{"formula": "bare Co(0001) slab", "case": "reaction C4H9S* + H2 → BuSH + H* at a full inhibitor layer of butanethiol (bound by BuSH → C4H9S* + ½ H2; 6.1 per nm²), in-plane cell area 1.47 nm²", "xc": "RPBE//r2SCAN+rVV10", "remark": "r2SCAN+rVV10 missed its lab check on layers' densities and losses", "reaction energy from the separated reactants to the adsorbed products [eV]": 0.82, "reaction energy between isolated reactants and isolated products [eV]": -0.44, "E_des of the gaseous product [eV]": -1.25}
{"formula": "amorphous Al2O3 film surface with an areal OH density of 7.2/nm²", "case": "reaction C10H23OSi* + H2 → C10H24OSi + H* at a full inhibitor layer of (dimethylamino)dimethyl(octyl)silane (bound by SiMe2(nOct)(NMe2) + H* → SiC10H23* + C2H7N; 2.7 per nm²), in-plane cell area 1.11 nm²", "xc": "rev-vdW-DF2//r2SCAN+rVV10", "remark": "r2SCAN+rVV10 missed its lab check on layers' densities and losses; one patch of a glass that a learned potential made; the slab has a lower form", "reaction energy from the separated reactants to the adsorbed products [eV]": 1.54, "reaction energy between isolated reactants and isolated products [eV]": 2.35, "E_des of the gaseous product [eV]": 0.80}
{"formula": "bare W(110) slab", "case": "reaction Hf(NMe2)4 → C8H23HfN4* + H* (by C-H scission; Hf(NMe2)4 = tetrakis(dimethylamido)hafnium) at a full inhibitor layer of (dimethylamino)dimethyl(3,3,3-trifluoropropyl)silane (bound by SiMe2(C2H4CF3)(NMe2) → SiC6H13NF3* + CH3*; 1.3 per nm²), in-plane cell area 1.48 nm²", "xc": "rev-vdW-DF2//r2SCAN+rVV10", "remark": "not checked against measurements; an unconfirmed saddle; the inhibitors move aside, over an unknown barrier", "transition-state energy relative to the separated reactants [eV]": -0.34, "activation barrier relative to the adsorbed state [eV]": 0.62, "ΔE‡ shift of the TS level by the inhibitor (inhibited − uninhibited, best site on each) [eV]": 2.70}
{"formula": "OH-terminated hexagonal La2O3(0001) at a coverage of 10.0 OH nm⁻²", "case": "reaction MoO2Cl2 → MoO2Cl* + Cl*, 1.20 nm² supercell, gas pressure 10 Pa", "xc": "transition-state theory on ωB97M-V//r2SCAN+rVV10", "remark": "r2SCAN+rVV10 missed its lab check on sticking probabilities; a higher saddle may lie on the way; an unconfirmed saddle; other bonds change too; the product is barely a minimum; the slab has a lower form; the surface has many forms, and lower ones may exist; with estimated vibrations", "log10 of the reverse rate constant in s⁻¹ at 250 °C": 12.5}
{"formula": "TiN(111) surface with a full O monolayer at bulk-continuation N sites, one in three O present as O-H", "case": "reaction O-H* + Ru(acac)2(CO)2 → O-Ru(acac)(CO)2* + Hacac (Ru(acac)2(CO)2 = bis(acetylacetonato)dicarbonylruthenium), 1.62 nm² supercell, gas pressure 10 Pa", "xc": "transition-state theory on optB88-vdW//r2SCAN+rVV10", "remark": "r2SCAN+rVV10 missed its lab check on sticking probabilities; from a constrained structure, not a true saddle; its electronic state is in doubt; with estimated vibrations", "log10(net TOF / s⁻¹) at 150 °C, without competing reactions": -2.6, "log10(net TOF / s⁻¹) at 250 °C, without competing reactions": -3.4, "log10(net TOF / s⁻¹) at 350 °C, without competing reactions": -3.9, "log10(net TOF / s⁻¹) at 450 °C, without competing reactions": -4.2}
{"formula": "a-HfO2 surface (6.7 OH·nm⁻²) after conversion of Mo(CO)6 to Mo(CO)5* with CO evolution", "case": "H2 adsorbed, 1.19 nm² supercell, gas pressure 10 Pa", "xc": "transition-state theory on r2SCAN+rVV10", "remark": "not checked against measurements; one patch of a glass that a learned potential made", "log10(equilibrium coverage) of the molecularly adsorbed species at 250 °C, as a fraction of sites and with reactions neglected": -8.0}
{"formula": "amorphous SiO2 with 4.1 OH per nm²", "case": "reaction O-[C6H15Si]* + HfCl4 → O-HfCl3* + [C6H15Si]Cl at a full inhibitor layer of (tert-butyl)(dimethylamino)dimethylsilane (bound by SiMe2(tBu)(NMe2) + H* → SiC6H15* + C2H7N; 2.1 per nm²), less one molecule per cell,, 1.45 nm² cell", "xc": "r2SCAN+rVV10", "remark": "not checked against measurements; one patch of a glass that a learned potential made; the slab has a lower form", "transition-state energy relative to the separated reactants [eV]": 1.10, "activation barrier relative to the adsorbed state [eV]": 2.26, "reaction energy from the separated reactants to the adsorbed products [eV]": -0.28, "reaction energy between isolated reactants and isolated products [eV]": 0.25}
{"formula": "bare Ru(0001) slab", "case": "reaction C7H15F3NSi* → CH2* + C6H13F3NSi* at a full inhibitor layer of (dimethylamino)dimethyl(3,3,3-trifluoropropyl)silane (bound by SiMe2(C2H4CF3)(NMe2) → SiC7H15NF3* + ½ H2; 1.9 per nm²), in-plane cell area 1.57 nm²", "xc": "transition-state theory on optB88-vdW//r2SCAN+rVV10", "remark": "r2SCAN+rVV10 missed its lab check on layers' densities and losses; faster ways of decomposing weren't searched; the product can fall back, so it assumes a further step that takes 1 s; the products may lie far above their lowest places; with estimated vibrations", "log10(net TOF / s⁻¹) at 150 °C, without competing reactions": 2.9, "log10(net TOF / s⁻¹) at 250 °C, without competing reactions": 2.2, "log10(net TOF / s⁻¹) at 350 °C, without competing reactions": 1.7, "log10(net TOF / s⁻¹) at 450 °C, without competing reactions": 1.4}